Calculated properties

[rev-vdW-DF2] Zn2SeS (space group P-4m2): volume = 21.7 Å³ per atom
[DFT (PBEsol)] lanthanum titanium indium oxide (La2TiInO6) (space group R-3, rhombohedral): magnetic moment = 0.10 μB per atom
[r2SCAN meta-GGA] SnS, sheet, +0.75% biaxial strain in its plane (remark: doubtful: it relaxed to a cell whose proportions differ from the given one's by over 8%): electron affinity = 3.09 eV
[r2SCAN meta-GGA] Mo-Rh-Pt compound Mo2RhPt (space group Pmm2, orthorhombic), biaxial ε∥ = -1.6%, (100) plane: computed band gap = 0.00 eV
[DFT (PBEsol)] aluminum gallium arsenide (Al3GaAs4) (space group P3m1, trigonal): elastic Debye temperature = 360.7 K
[DFT (PBEsol)] Ga2Al2AsSb3 (space group R3m, rhombohedral): lowest optical phonon at the zone centre (negative if imaginary) = 38.41 cm⁻¹
[PBE+D3(BJ)] ZrPtSe4 (space group P2/c) (remark: without LO-TO splitting): highest zone-center phonon = 259 cm⁻¹
[SevenNet-l3i5+D3(BJ) (machine-learned potential)] MgCdGe2O6 (space group R3, rhombohedral): shear modulus (Hill average) = 69.71 GPa, Young's modulus (Hill average) = 182.9 GPa, elastic constant C11 = 309.8 GPa, elastic constant C12 = 139.8 GPa, elastic constant C13 = 86.82 GPa, elastic constant C33 = 237.5 GPa
[DFT (PBE)] cadmium tin sulfide (CdSn3S4) (space group R-3m, rhombohedral): formation energy = -0.42 eV per atom
[DFT (PBEsol)] Fe-Pt-Pd compound Fe2PtPd (space group I4/mmm, tetragonal): magnetic moment = 1.62 μB per atom
[DFT (PBEsol)] NbSSe, 2D slab, in-plane εxx = εyy = +1%: density of states within about 0.2 eV of the Fermi level = 0.911 states/eV per atom, energy relative to the unstrained cell = 2.411 meV/atom, mean in-plane stress, positive in tension = 1.327 N/m
[WC] tetragonal BaTiO3 (space group P4mm, tetragonal): computed band gap = 1.87 eV; vs experiment: band gap 3.3 eV (tetragonal)